Relaxed structures from a DFT study of La on Hf's site next to Ti on Hf's site in HfZrO4 (Pc)

They can include metastable forms and reference structures, such as a clean host or a free molecule. Learned potentials proposed many of the starting structures, and made any amorphous part.

A periodic cell (Hf22LaO96TiZr24, charge -2, net moment 1 μB), relaxed in DD-r2SCAN (20.5% exact exchange):
144
Lattice="-5.2573 -10.0683 5.0593 -5.2122 5.0342 -10.1186 5.2723 -5.0342 -10.1186" pbc="T T T"
Zr -0.116 -1.128 -17.752
O -1.476 -4.974 -16.492
O -1.402 0.333 -16.447
O -0.788 -1.958 -16.048
Hf -2.434 -1.107 -15.217
Hf -2.432 -6.253 -15.143
La 0.151 -3.737 -15.126
O -3.821 -5.23 -13.913
O -3.806 -0.184 -13.905
O -1.208 0.198 -13.925
O -1.282 -4.985 -13.802
O -1.808 -2.236 -13.474
O -4.522 -7.898 -13.391
O -1.891 -7.285 -13.354
O -4.49 -2.868 -13.362
O 0.778 -2.87 -12.996
Zr -2.743 -8.944 -12.605
Zr -5.35 -6.221 -12.63
Zr -0.12 -6.246 -12.605
Zr -2.736 -3.874 -12.645
Zr 2.528 -3.857 -12.579
Zr -0.129 -1.141 -12.615
Zr -2.748 1.187 -12.648
O -4.066 -10.171 -11.436
O -1.351 -9.895 -11.369
O -3.975 -5.21 -11.369
O 3.896 -4.868 -11.368
O -3.982 -0.185 -11.381
O -1.37 0.194 -11.374
O 1.251 -5.239 -11.324
O -1.361 -4.836 -11.328
O -3.309 -7.87 -10.812
O -5.899 -7.173 -10.787
O -0.688 -7.221 -10.793
O -3.295 -2.842 -10.825
O -5.908 -2.173 -10.827
O -0.687 -2.146 -10.767
O -3.309 2.185 -10.842
O 2.006 -2.917 -10.651
Ti -2.326 -11.273 -10.051
Hf -5.043 -8.917 -10.128
Hf 0.182 -8.936 -10.123
Hf -2.42 -6.205 -10.096
Hf 2.802 -6.218 -10.118
Hf -5.032 -3.856 -10.111
Hf 0.196 -3.854 -10.111
Hf -2.428 -1.155 -10.089
Hf -5.041 1.172 -10.112
O -3.839 -10.297 -8.867
O -3.802 -5.215 -8.851
O -6.415 -4.848 -8.863
O 4.036 -4.822 -8.881
O -3.82 -0.167 -8.873
O -6.427 0.186 -8.865
O -1.172 0.181 -8.857
O -1.187 -9.862 -8.833
O 1.416 -5.239 -8.836
O -1.186 -4.84 -8.833
O 3.304 -7.209 -8.355
O -1.902 -12.232 -8.305
O -4.532 -7.925 -8.293
O 0.686 -7.923 -8.305
O -7.157 -7.184 -8.301
O -1.928 -7.192 -8.281
O -4.53 -2.876 -8.292
O 0.67 -2.876 -8.267
O -7.136 -2.186 -8.331
O -1.934 -2.147 -8.276
O -4.546 2.178 -8.324
Zr -0.154 -11.248 -7.592
Zr -2.769 -8.936 -7.62
Zr 2.462 -8.893 -7.593
Zr -5.37 -6.221 -7.598
Zr -0.146 -6.223 -7.586
Zr -7.994 -3.865 -7.604
Zr -2.756 -3.85 -7.561
Zr 2.457 -3.831 -7.61
Zr -5.376 -1.173 -7.567
Zr -0.144 -1.162 -7.574
Zr -2.751 1.219 -7.558
O -3.897 -0.29 -6.363
O -3.993 -10.266 -6.296
O 1.187 -10.255 -6.308
O -1.397 -9.882 -6.309
O -9.239 -5.231 -6.335
O -4.005 -5.238 -6.315
O 1.219 -5.208 -6.312
O -1.387 -4.853 -6.306
O -6.616 -4.848 -6.325
O -1.346 0.207 -6.306
O -3.202 2.335 -5.924
O -0.703 -12.256 -5.768
O -3.314 -7.903 -5.759
O 1.918 -7.886 -5.775
O -5.931 -7.225 -5.798
O -0.694 -7.209 -5.753
O -8.565 -2.873 -5.792
O 1.901 -2.836 -5.755
O -0.71 -2.175 -5.763
O -3.301 -2.899 -5.716
O -5.929 -2.195 -5.743
Hf 0.197 -13.937 -5.07
Hf 0.183 -8.901 -5.059
Hf -7.659 -6.207 -5.075
Hf -2.439 -6.218 -5.057
Hf 0.17 -3.851 -5.056
Hf -2.442 -1.158 -5.05
Hf -2.426 -11.235 -5.033
Hf -5.048 -8.889 -5.044
Hf -5.055 -3.879 -5.043
O -3.817 -10.26 -3.79
O -1.196 -9.876 -3.792
O -9.045 -5.215 -3.837
O -3.812 -5.241 -3.794
O -6.432 -4.874 -3.801
O -1.197 -4.856 -3.799
O -1.178 0.178 -3.794
O -3.749 -0.254 -3.687
O -7.119 -7.224 -3.326
O -1.93 -12.187 -3.19
O -4.527 -7.914 -3.243
O -1.911 -7.201 -3.241
O -4.551 -2.905 -3.223
O 0.7 -2.877 -3.25
O -1.899 -2.194 -3.24
Zr -2.764 -8.894 -2.521
Zr -5.405 -6.224 -2.5
Zr -0.143 -6.21 -2.529
Zr -2.771 -3.866 -2.528
Zr -0.15 -1.185 -2.529
O -4.004 -10.254 -1.26
O -1.38 -9.862 -1.254
O -3.995 -5.236 -1.255
O -1.388 -4.85 -1.261
O -3.304 -7.903 -0.7
O -5.89 -7.202 -0.704
O -3.353 -2.867 -0.715
O -0.721 -2.183 -0.712
Hf -2.439 -11.237 -0.008
Hf -5.072 -8.889 0.001
Hf -2.439 -6.208 0.002
O -3.821 -10.262 1.253
O -3.84 -5.237 1.258
O -4.555 -7.915 1.823

A periodic cell (Hf22LaO96TiZr24, charge -3, net moment 2 μB), relaxed in DD-r2SCAN (20.5% exact exchange):
144
Lattice="-5.2573 -10.0683 5.0593 -5.2122 5.0342 -10.1186 5.2723 -5.0342 -10.1186" pbc="T T T"
Zr -0.195 -1.147 -17.78
O -1.492 -5.023 -16.484
O -1.265 0.314 -16.494
O -1.045 -2.28 -16.403
Ti -2.402 -1.124 -15.168
Hf -2.461 -6.255 -15.147
La 0.069 -3.705 -15.115
O -3.84 -5.251 -13.89
O -3.87 -0.189 -13.888
O -1.194 0.267 -13.868
O -1.295 -5.013 -13.802
O -4.536 -7.919 -13.371
O -1.752 -2.288 -13.419
O -1.9 -7.302 -13.349
O -4.52 -2.893 -13.314
O 0.833 -2.796 -13.073
Zr -2.767 1.147 -12.686
Zr -2.766 -8.935 -12.637
Zr -0.123 -6.254 -12.607
Zr -5.37 -6.223 -12.623
Zr -2.747 -3.868 -12.64
Zr 2.519 -3.838 -12.622
Zr -0.175 -1.133 -12.61
O -4.005 -10.307 -11.382
O -1.35 -9.868 -11.374
O -3.986 -5.229 -11.352
O 1.232 -5.202 -11.362
O 3.905 -4.835 -11.408
O -3.994 -0.186 -11.367
O -1.371 -4.841 -11.325
O -1.39 0.193 -11.349
O -3.316 -7.909 -10.82
O -5.896 -7.171 -10.763
O -0.693 -7.218 -10.786
O -3.292 -2.853 -10.808
O -5.914 -2.171 -10.818
O -0.681 -2.146 -10.761
O -3.302 2.176 -10.848
O 2 -2.906 -10.692
Hf 2.801 -6.18 -10.202
Hf -2.385 -11.214 -10.116
Hf -5.071 -8.936 -10.13
Hf 0.246 -8.896 -10.087
Hf -2.43 -6.215 -10.099
Hf -5.039 -3.851 -10.111
Hf 0.199 -3.852 -10.103
Hf -2.434 -1.163 -10.087
Hf -5.049 1.193 -10.113
O -3.816 -10.264 -8.863
O 1.43 -5.238 -8.868
O -6.412 -4.844 -8.852
O 4.012 -4.827 -8.919
O -3.795 -0.169 -8.871
O -6.361 0.157 -8.858
O -1.169 -9.852 -8.844
O -3.802 -5.221 -8.844
O -1.188 -4.839 -8.832
O -1.176 0.182 -8.845
O 3.343 -7.254 -8.59
O -4.491 2.197 -8.354
O -1.869 -12.221 -8.319
O -4.53 -7.914 -8.284
O 0.724 -7.878 -8.302
O -7.171 -7.168 -8.28
O -1.928 -7.194 -8.286
O -4.529 -2.878 -8.295
O 0.691 -2.869 -8.283
O -7.137 -2.199 -8.326
O -1.928 -2.15 -8.271
Zr -0.108 -11.218 -7.578
Zr -2.768 -8.894 -7.578
Zr -5.384 -6.23 -7.591
Zr -0.131 -6.197 -7.571
Zr -7.989 -3.868 -7.595
Zr -2.762 -3.853 -7.566
Zr 2.47 -3.88 -7.568
Zr -5.381 -1.179 -7.561
Zr -0.134 -1.178 -7.565
Zr -2.758 1.181 -7.587
Zr 2.541 -8.711 -7.437
O 1.179 -5.148 -6.361
O -3.917 -0.275 -6.365
O -4.005 -10.259 -6.294
O 1.182 -10.279 -6.268
O -1.404 -9.884 -6.305
O -9.245 -5.237 -6.342
O -4.015 -5.237 -6.312
O -6.632 -4.864 -6.315
O -1.409 -4.849 -6.304
O -1.345 0.222 -6.313
O -0.698 -12.246 -5.757
O -3.331 -7.898 -5.753
O -5.93 -7.222 -5.765
O -0.737 -7.211 -5.762
O -8.574 -2.889 -5.782
O 1.922 -2.834 -5.757
O -0.706 -2.172 -5.766
O -3.201 2.257 -5.847
O 1.804 -7.908 -5.739
O -3.315 -2.888 -5.729
O -5.953 -2.22 -5.749
Hf 0.184 -13.941 -5.083
Hf -7.678 -6.228 -5.066
Hf -2.443 -6.208 -5.059
Hf -5.068 -3.88 -5.053
Hf 0.189 -3.879 -5.059
Hf -2.451 -1.146 -5.065
Hf -2.433 -11.247 -5.025
Hf -5.059 -8.903 -5.04
Hf 0.169 -8.894 -5.041
O -3.823 -10.253 -3.785
O -1.223 -9.887 -3.771
O -9.06 -5.208 -3.841
O -3.829 -5.245 -3.787
O -6.438 -4.876 -3.799
O -1.228 -4.839 -3.804
O -1.183 0.193 -3.819
O -3.767 -0.242 -3.708
O -7.126 -7.209 -3.272
O -1.92 -7.198 -3.251
O -4.562 -2.903 -3.251
O 0.715 -2.849 -3.283
O -1.914 -2.174 -3.262
O -1.935 -12.21 -3.185
O -4.536 -7.912 -3.234
Zr -0.145 -1.18 -2.563
Zr -2.763 -8.887 -2.512
Zr -5.38 -6.209 -2.522
Zr -0.145 -6.197 -2.537
Zr -2.772 -3.855 -2.544
O -4.005 -10.245 -1.254
O -1.402 -4.836 -1.257
O -1.389 -9.867 -1.242
O -4.001 -5.217 -1.242
O -3.381 -2.816 -0.796
O -0.711 -2.179 -0.796
O -3.312 -7.876 -0.7
O -5.894 -7.169 -0.688
Hf -2.438 -11.244 0.009
Hf -5.057 -8.879 -0.001
Hf -2.434 -6.175 0.04
O -3.821 -10.234 1.244
O -3.796 -5.18 1.295
O -4.547 -7.896 1.822

A periodic cell (Hf22LaO96TiZr24, charge -1), relaxed in r2SCAN:
144
Lattice="-5.2808 -10.1022 5.078 -5.2348 5.0511 -10.1561 5.2962 -5.0511 -10.1561" pbc="T T T"
Zr -0.131 -1.125 -17.83
O -1.486 -4.996 -16.547
O -1.425 0.334 -16.505
O -0.778 -1.962 -16.102
Hf -2.443 -1.11 -15.274
Hf -2.445 -6.278 -15.198
La 0.137 -3.755 -15.182
O -3.832 -5.248 -13.964
O -3.806 -0.182 -13.953
O -1.184 0.189 -13.976
O -1.279 -5 -13.855
O -4.545 -7.921 -13.459
O -1.815 -2.249 -13.527
O -1.905 -7.31 -13.408
O -4.511 -2.874 -13.417
O 0.798 -2.871 -13.067
Zr -2.771 -8.971 -12.657
Zr -0.122 -6.275 -12.657
Zr -5.373 -6.238 -12.684
Zr -2.751 -3.889 -12.694
Zr -0.127 -1.155 -12.666
Zr -2.754 1.19 -12.689
Zr 2.541 -3.881 -12.632
O -4.12 -10.183 -11.502
O -1.436 -9.988 -11.357
O 1.253 -5.256 -11.371
O -4.001 -5.227 -11.408
O -1.37 -4.858 -11.368
O 3.909 -4.891 -11.41
O -4.008 -0.184 -11.415
O -1.375 0.189 -11.412
O -3.332 -7.887 -10.86
O -0.702 -7.272 -10.851
O -3.312 -2.852 -10.867
O -5.938 -2.187 -10.868
O -3.317 2.188 -10.856
O -5.931 -7.201 -10.835
O -0.691 -2.162 -10.822
O 2.007 -2.92 -10.707
Hf -5.073 -8.937 -10.177
Hf 2.814 -6.237 -10.159
Hf 0.197 -3.872 -10.153
Ti -2.315 -11.349 -10.096
Hf 0.193 -8.955 -10.148
Hf -2.433 -6.225 -10.14
Hf -5.058 -3.872 -10.149
Hf -2.437 -1.173 -10.142
Hf -5.064 1.176 -10.143
O -3.769 -10.357 -8.972
O -1.164 -9.918 -8.869
O 1.425 -5.257 -8.87
O -3.814 -5.245 -8.88
O -6.433 -4.871 -8.887
O -1.188 -4.855 -8.865
O 4.051 -4.826 -8.919
O -3.819 -0.172 -8.909
O -6.436 0.184 -8.888
O -1.186 0.196 -8.888
O -1.907 -12.279 -8.414
O 3.32 -7.231 -8.389
O -7.164 -2.198 -8.366
O -4.552 -7.982 -8.317
O 0.691 -7.949 -8.34
O -7.185 -7.215 -8.332
O -1.93 -7.225 -8.326
O -4.549 -2.885 -8.328
O 0.669 -2.88 -8.307
O -1.942 -2.148 -8.311
O -4.553 2.167 -8.299
Zr -2.76 -8.967 -7.659
Zr -0.128 -11.287 -7.619
Zr 2.482 -8.921 -7.618
Zr -5.386 -6.254 -7.622
Zr -0.144 -6.238 -7.613
Zr -8.018 -3.885 -7.628
Zr -2.767 -3.863 -7.593
Zr 2.466 -3.84 -7.643
Zr -5.397 -1.184 -7.589
Zr -0.14 -1.167 -7.605
Zr -2.746 1.179 -7.641
O -9.276 -5.255 -6.357
O -3.901 -0.253 -6.386
O -4.007 -10.304 -6.346
O 1.19 -10.29 -6.326
O -1.403 -9.921 -6.336
O -4.023 -5.255 -6.332
O 1.217 -5.222 -6.329
O -6.643 -4.868 -6.33
O -1.396 -4.863 -6.324
O -1.358 0.249 -6.32
O -3.162 2.446 -5.852
O -0.723 -12.316 -5.824
O -3.328 -7.929 -5.781
O 1.93 -7.908 -5.798
O -5.958 -7.253 -5.804
O -0.701 -7.238 -5.78
O -8.606 -2.879 -5.816
O 1.903 -2.836 -5.778
O -5.952 -2.204 -5.763
O -0.712 -2.17 -5.784
O -3.322 -2.892 -5.743
Hf 0.197 -13.988 -5.101
Hf -2.435 -11.275 -5.059
Hf -5.06 -8.923 -5.08
Hf 0.185 -8.926 -5.079
Hf -7.691 -6.23 -5.083
Hf -2.446 -6.238 -5.077
Hf -5.073 -3.894 -5.06
Hf 0.174 -3.859 -5.073
Hf -2.448 -1.159 -5.07
O -9.087 -5.239 -3.856
O -3.838 -10.293 -3.818
O -1.197 -9.907 -3.81
O -3.827 -5.266 -3.803
O -6.452 -4.887 -3.786
O -1.195 -4.871 -3.809
O -1.175 0.178 -3.805
O -3.759 -0.25 -3.706
O -4.567 -7.943 -3.251
O -7.167 -7.242 -3.297
O -1.926 -7.224 -3.255
O 0.705 -2.888 -3.256
O -1.91 -2.2 -3.253
O -1.941 -12.225 -3.213
O -4.57 -2.915 -3.24
Zr -2.777 -8.924 -2.537
Zr -5.422 -6.248 -2.507
Zr -0.143 -6.231 -2.538
Zr -2.782 -3.879 -2.538
Zr -0.147 -1.193 -2.537
O -4.026 -10.287 -1.264
O -1.396 -9.893 -1.254
O -4.041 -5.239 -1.253
O -1.403 -4.864 -1.254
O -3.337 -7.912 -0.713
O -3.365 -2.869 -0.715
O -0.715 -2.191 -0.698
O -5.918 -7.188 -0.629
Hf -2.448 -11.276 -0.01
Hf -5.078 -8.928 0.012
Hf -2.444 -6.232 0.005
O -3.832 -10.295 1.254
O -3.835 -5.255 1.27
O -4.572 -7.949 1.834

A periodic cell (Hf22LaO96TiZr24, charge -2, net moment 1 μB), relaxed in r2SCAN:
144
Lattice="-5.2808 -10.1022 5.078 -5.2348 5.0511 -10.1561 5.2962 -5.0511 -10.1561" pbc="T T T"
Zr -0.115 -1.132 -17.823
O -1.484 -4.99 -16.549
O -1.411 0.336 -16.505
O -0.791 -1.967 -16.108
Hf -2.443 -1.11 -15.277
Hf -2.44 -6.274 -15.201
La 0.158 -3.748 -15.183
O -3.831 -5.25 -13.964
O -3.817 -0.189 -13.955
O -1.21 0.202 -13.978
O -1.281 -5 -13.853
O -1.819 -2.242 -13.526
O -4.545 -7.927 -13.442
O -1.906 -7.308 -13.402
O -4.513 -2.88 -13.412
O 0.782 -2.879 -13.043
Zr -2.753 -8.977 -12.652
Zr -0.119 -6.269 -12.653
Zr -5.371 -6.242 -12.679
Zr -2.746 -3.887 -12.694
Zr -0.13 -1.142 -12.663
Zr -2.76 1.191 -12.698
Zr 2.541 -3.87 -12.628
O -4.088 -10.206 -11.475
O -1.363 -9.935 -11.402
O 1.254 -5.257 -11.364
O -3.995 -5.228 -11.408
O -1.37 -4.852 -11.366
O 3.91 -4.885 -11.407
O -4.002 -0.186 -11.42
O -1.379 0.195 -11.413
O -3.309 -2.848 -10.863
O -5.934 -2.183 -10.865
O -3.324 2.195 -10.881
O -3.324 -7.894 -10.849
O -0.692 -7.25 -10.832
O -5.926 -7.199 -10.826
O -0.691 -2.156 -10.804
O 2.014 -2.923 -10.689
Hf 0.185 -8.967 -10.162
Hf -5.066 -8.945 -10.168
Hf 2.815 -6.24 -10.159
Hf -5.053 -3.868 -10.15
Hf 0.198 -3.866 -10.151
Hf -5.061 1.176 -10.152
Ti -2.334 -11.314 -10.088
Hf -2.429 -6.226 -10.134
Hf -2.438 -1.159 -10.129
O -3.853 -10.337 -8.899
O -1.188 -9.885 -8.861
O 1.427 -5.26 -8.869
O -3.814 -5.235 -8.883
O -6.438 -4.861 -8.894
O -1.186 -4.853 -8.865
O 4.058 -4.834 -8.914
O -3.832 -0.17 -8.905
O -6.45 0.19 -8.896
O -1.172 0.185 -8.89
O -1.913 -12.271 -8.35
O 3.315 -7.23 -8.386
O -7.172 -2.191 -8.363
O -4.569 2.184 -8.355
O -4.555 -7.953 -8.325
O 0.687 -7.951 -8.337
O -7.192 -7.206 -8.332
O -1.94 -7.213 -8.312
O -4.554 -2.887 -8.322
O 0.67 -2.888 -8.297
O -1.946 -2.152 -8.306
Zr -2.78 -8.968 -7.653
Zr -0.153 -11.284 -7.624
Zr 2.475 -8.922 -7.623
Zr -5.392 -6.242 -7.629
Zr -0.146 -6.245 -7.616
Zr -8.029 -3.878 -7.635
Zr -2.767 -3.862 -7.591
Zr 2.469 -3.845 -7.642
Zr -5.397 -1.175 -7.597
Zr -0.142 -1.166 -7.605
Zr -2.759 1.223 -7.59
O -9.283 -5.248 -6.355
O -3.914 -0.294 -6.382
O -4.013 -10.302 -6.316
O 1.19 -10.291 -6.329
O -1.406 -9.915 -6.328
O -4.026 -5.257 -6.335
O 1.223 -5.226 -6.332
O -6.648 -4.863 -6.344
O -1.396 -4.869 -6.326
O -1.353 0.206 -6.326
O -3.21 2.348 -5.944
O -0.709 -12.303 -5.794
O -3.328 -7.926 -5.778
O 1.926 -7.91 -5.795
O -5.957 -7.251 -5.817
O -0.697 -7.236 -5.772
O -8.604 -2.879 -5.812
O 1.909 -2.842 -5.774
O -5.954 -2.204 -5.761
O -0.713 -2.186 -5.782
O -3.315 -2.906 -5.734
Hf 0.199 -13.984 -5.091
Hf -2.435 -11.272 -5.052
Hf -5.067 -8.918 -5.066
Hf 0.185 -8.931 -5.08
Hf -7.691 -6.228 -5.096
Hf -2.448 -6.239 -5.078
Hf -5.076 -3.893 -5.064
Hf 0.173 -3.864 -5.078
Hf -2.451 -1.162 -5.073
O -9.08 -5.235 -3.85
O -3.829 -10.298 -3.803
O -1.195 -9.908 -3.805
O -3.824 -5.262 -3.808
O -6.456 -4.886 -3.812
O -1.197 -4.87 -3.812
O -1.179 0.181 -3.808
O -3.76 -0.256 -3.701
O -4.551 -7.944 -3.256
O -7.156 -7.245 -3.34
O -1.923 -7.223 -3.254
O 0.699 -2.889 -3.263
O -1.912 -2.199 -3.251
O -1.94 -12.227 -3.202
O -4.575 -2.917 -3.236
Zr -2.775 -8.924 -2.532
Zr -5.427 -6.246 -2.512
Zr -0.143 -6.231 -2.541
Zr -2.782 -3.88 -2.54
Zr -0.15 -1.189 -2.541
O -4.024 -10.289 -1.261
O -1.389 -9.894 -1.255
O -4.016 -5.254 -1.257
O -1.397 -4.866 -1.261
O -3.32 -7.926 -0.701
O -5.918 -7.232 -0.708
O -3.369 -2.873 -0.716
O -0.724 -2.193 -0.712
Hf -2.449 -11.275 -0.01
Hf -5.093 -8.921 -0.002
Hf -2.448 -6.23 0
O -3.833 -10.299 1.258
O -3.853 -5.257 1.263
O -4.58 -7.943 1.827

A periodic cell (Hf22LaO96TiZr24, charge -3, net moment 2 μB), relaxed in r2SCAN:
144
Lattice="-5.2808 -10.1022 5.078 -5.2348 5.0511 -10.1561 5.2962 -5.0511 -10.1561" pbc="T T T"
Zr -0.196 -1.152 -17.857
O -1.498 -5.036 -16.54
O -1.076 -2.296 -16.469
O -1.288 0.287 -16.536
Hf -2.467 -6.273 -15.203
La 0.077 -3.707 -15.169
Ti -2.377 -1.132 -15.212
O -3.867 -0.218 -13.956
O -3.852 -5.274 -13.939
O -1.292 -5.025 -13.854
O -1.218 0.288 -13.928
O -1.791 -2.279 -13.493
O -4.56 -7.952 -13.421
O -1.913 -7.323 -13.398
O -4.555 -2.915 -13.353
O 0.826 -2.819 -13.109
Zr -2.776 -8.968 -12.688
Zr -0.122 -6.275 -12.656
Zr -5.392 -6.246 -12.672
Zr -2.76 -3.88 -12.688
Zr 2.532 -3.85 -12.671
Zr -0.177 -1.134 -12.677
Zr -2.783 1.15 -12.735
O -4.03 -10.344 -11.427
O -1.358 -9.9 -11.412
O -4.007 -5.25 -11.389
O 1.236 -5.221 -11.402
O -1.381 -4.858 -11.365
O 3.924 -4.85 -11.448
O -4.015 -0.185 -11.411
O -1.395 0.196 -11.394
O -3.331 -7.935 -10.858
O -5.941 -2.18 -10.855
O -3.317 2.187 -10.883
O -5.927 -7.209 -10.808
O -0.693 -7.245 -10.821
O -3.309 -2.859 -10.844
O -0.69 -2.161 -10.811
O 2.01 -2.914 -10.725
Hf -2.393 -11.251 -10.155
Hf -5.089 -8.972 -10.171
Hf 2.814 -6.199 -10.247
Hf -5.061 -3.863 -10.151
Hf -5.072 1.195 -10.153
Hf 0.253 -8.927 -10.122
Hf -2.44 -6.237 -10.14
Hf 0.2 -3.862 -10.147
Hf -2.439 -1.167 -10.132
O -3.826 -10.296 -8.899
O -1.167 -9.881 -8.876
O 1.441 -5.258 -8.902
O -3.814 -5.242 -8.876
O -6.435 -4.858 -8.886
O -1.188 -4.851 -8.867
O 4.034 -4.835 -8.949
O -3.806 -0.172 -8.907
O -6.384 0.162 -8.89
O -1.176 0.184 -8.88
O 3.352 -7.27 -8.626
O -7.173 -2.203 -8.355
O -4.521 2.199 -8.378
O -1.882 -12.256 -8.349
O -4.556 -7.945 -8.318
O 0.727 -7.907 -8.323
O -7.209 -7.184 -8.308
O -1.939 -7.214 -8.317
O -4.552 -2.889 -8.325
O 0.691 -2.885 -8.312
O -1.938 -2.155 -8.306
Zr -0.102 -11.25 -7.608
Zr -2.777 -8.923 -7.608
Zr -5.406 -6.252 -7.622
Zr -0.13 -6.214 -7.605
Zr -8.022 -3.881 -7.628
Zr -2.773 -3.865 -7.598
Zr 2.482 -3.893 -7.603
Zr -5.402 -1.18 -7.591
Zr -0.133 -1.182 -7.596
Zr -2.768 1.183 -7.62
Zr 2.556 -8.72 -7.444
O -9.287 -5.253 -6.364
O 1.2 -5.182 -6.376
O -3.934 -0.277 -6.387
O -4.023 -10.298 -6.319
O 1.188 -10.293 -6.285
O -1.411 -9.915 -6.326
O -4.032 -5.256 -6.332
O -6.662 -4.877 -6.335
O -1.411 -4.863 -6.326
O -1.353 0.223 -6.335
O -3.215 2.269 -5.87
O -0.697 -12.286 -5.776
O -3.345 -7.922 -5.773
O -5.955 -7.249 -5.784
O -0.74 -7.237 -5.782
O -8.613 -2.89 -5.803
O 1.931 -2.846 -5.777
O -5.977 -2.227 -5.764
O -0.707 -2.185 -5.785
O 1.82 -7.904 -5.722
O -3.327 -2.896 -5.747
Hf 0.189 -13.985 -5.106
Hf -5.079 -8.937 -5.066
Hf 0.167 -8.92 -5.054
Hf -7.708 -6.249 -5.089
Hf -2.451 -6.229 -5.081
Hf -5.087 -3.892 -5.074
Hf 0.195 -3.897 -5.084
Hf -2.46 -1.15 -5.087
Hf -2.443 -11.283 -5.048
O -9.098 -5.232 -3.858
O -3.836 -10.292 -3.8
O -1.225 -9.919 -3.785
O -3.839 -5.266 -3.801
O -6.461 -4.889 -3.813
O -1.223 -4.855 -3.818
O -1.183 0.195 -3.834
O -3.78 -0.245 -3.724
O -7.164 -7.229 -3.284
O -1.935 -7.221 -3.265
O -4.585 -2.915 -3.263
O 0.711 -2.872 -3.297
O -1.926 -2.179 -3.272
O -1.947 -12.25 -3.197
O -4.562 -7.943 -3.247
Zr -2.783 -3.869 -2.556
Zr -0.143 -1.186 -2.577
Zr -2.775 -8.917 -2.523
Zr -5.403 -6.231 -2.534
Zr -0.145 -6.222 -2.547
O -4.026 -10.282 -1.256
O -1.412 -4.851 -1.258
O -1.398 -9.902 -1.243
O -4.022 -5.235 -1.242
O -3.395 -2.823 -0.796
O -0.712 -2.188 -0.796
O -3.326 -7.899 -0.7
O -5.921 -7.197 -0.689
Hf -2.446 -11.285 0.007
Hf -5.078 -8.91 -0.003
Hf -2.445 -6.192 0.042
O -3.835 -10.273 1.247
O -3.81 -5.2 1.304
O -4.573 -7.924 1.829
